Calculated properties

- amorphous mixed oxide of indium, gallium and zinc in the atomic proportions 1:4:1, O atom (of a hydroxyl; neighbours Ga at 1.87 Å (which has 4 O), In at 2.24 Å (6 O), Zn at 2.49 Å (4 O); H at 0.973 Å; 0.97 Å from the defect) at interstitial H (charge +1; as a hydroxyl; nearest metals Ga at 2.3 Å, Ga at 2.6 Å, In at 2.7 Å, Zn at 3.0 Å and Ga at 3.2 Å): r2SCAN (remark: such values missed their lab check; a learned potential made the glass; the sign means little, as η is near 1) electric quadrupole coupling constant C_Q of the O-17 nucleus -5.14 MHz, ηQ 0.93
- amorphous In-Ga oxide (In:Ga = 1:1), O atom (bonded to 3 In and 1 Ga; 3.17 Å from the defect) at an O vacancy holding one H (charge +1; as H on metal; the missing O was bonded to 2 In and 2 Ga; nearest metals Ga at 1.6 Å, In at 2.2 Å, In at 2.3 Å, Ga at 2.6 Å and Ga at 3.6 Å): HSE06 on r2SCAN geometries (remark: such values missed their lab check; a learned potential made the glass) electric quadrupole coupling constant C_Q of the O-17 nucleus 2.00 MHz